DFT results

| compound | symmetry | theory | remark | net magnetization [Bohr magnetons per atom] |
|---|---|---|---|---|
| Sc3PdAl3Ge2 | P-62m | r2SCAN | - | 0.00 |
| CaNi | R-3m, no. 166 | r2SCAN | the magnetic order is undecided | 0.06 |
| Tl3WO7 | Cmcm, no. 63 | r2SCAN | - | 0.00 |
| Li4V5O10 | P-1, no. 2 | r²SCAN+U | - | 0.00 |
| Zr8C2N3 | C2/m, no. 12 | r2SCAN | - | 0.00 |
| VSbO4 | Pnna, no. 52 | r2SCAN | - | 0.00 |
| Sm16IrZn7Sb32 | I-42m | r²SCAN+rVV10 | 4f moments left out | 0.00 |
| beta-LaYbS3 | - | r²SCAN+rVV10 | - | 0.00 |
| HoInSn | Cmcm, no. 63 | r²SCAN+rVV10 | 4f moments left out | 0.00 |
| Gd2LuNi9 | R-3m, no. 166 | r2SCAN | - | 1.03 |
| NiSeO4 | Cmcm, no. 63 | r²SCAN+U+rVV10 | - | 0.00 |
| orthorhombic CaTiO3 | - | r2SCAN | - | 0.00 |
| Ba2Si5N8 | Pmn2_1, no. 31 | r2SCAN | - | 0.00 |
| Sr2P2S6 | P21/c | r2SCAN | - | 0.00 |
| CoP3 | Im-3 | r2SCAN | - | 0.00 |
| Y2Cr2O7 | Fd-3m, no. 227 | r2SCAN | - | 0.36 |
| ordered MgSn0.9375Ge0.0625P2 | I-4, no. 82 | r²SCANh | - | 0.00 |
| alpha-Zn3(PO4)2 | C2/c, no. 15 | r2SCAN | - | 0.00 |
| CsZnP | P4/nmm, no. 129 | r2SCAN | - | 0.00 |
| Mn2Fe3Co6Ge | Immm, no. 71 | r2SCAN | - | 2.00 |
| TbDy | P-6m2, no. 187 | r2SCAN | 4f moments left out; the magnetic order is undecided | 0.00 |
| Li24Nb7WO32 | Cm, no. 8 | r2SCAN | the magnetic order is undecided | 0.02 |
| Cu24P7NSe16S16 | Cm, no. 8 | HSEsol | - | 0.00 |
| HfSn2O6 | Pnnm, no. 58 | r2SCAN | - | 0.00 |
| CsAlS3 | P2_1/c, no. 14 | r²SCAN+rVV10 | - | 0.00 |
| Y3Ag4Al4 | Immm, no. 71 | r2SCAN | - | 0.00 |
| GdBi3 | P6_3/mmc, no. 194 | r2SCAN | - | 0.00 |
| ordered Ca7Hg0.5Cd0.5O8 | P4/mmm, no. 123 | HSE06 | - | 0.00 |
| ScFeGe | P-62m, no. 189 | r2SCAN | - | 0.00 |
| Ta7Nb8TlC16 | P-1, no. 2 | r2SCAN | - | 0.00 |
| Cs2Cd2Te2S | C2/m, no. 12 | r²SCAN+rVV10 | - | 0.00 |
| TlLaP2S6 | P2_1/c, no. 14 | HSE06 | - | 0.00 |